A Tc dopant on a Hf site in monoclinic hafnium(IV) oxide (P21/c) (charge +2, spin 1/2, about C1 symmetry, nucleus: Hf with 7 O at 2.04 to 2.25 Å, 3.42 Å from the atom with the most spin) was studied in DD-PBE0 on HSE06 geometries (remark: hardly checked against measurements for such a metal; the isotropic part lacks core polarization), where its A_iso(¹⁷⁷Hf) equals 19.9 MHz and its ¹⁷⁷Hf anisotropic hyperfine parameter b (A∥ = a + 2b) equals 1.68 MHz.
Fe on Hf's site in HfZrO4 (Pc) (polar orthorhombic phase, Hf and Zr in alternate (001) planes, charge +1, spin 5/2, about C1 symmetry, nucleus: Hf with 7 O at 2.02 to 2.29 Å, 4.07 Å from the atom with the most spin) was studied in r²SCAN on HSE06 geometries (remark: hardly checked against measurements for such a metal; a lower, rearranged state exists; the isotropic part lacks core polarization), where its A_iso(¹⁷⁷Hf) equals -2.75 MHz and its ¹⁷⁷Hf anisotropic hyperfine parameter b (A∥ = a + 2b) equals 0.05 MHz.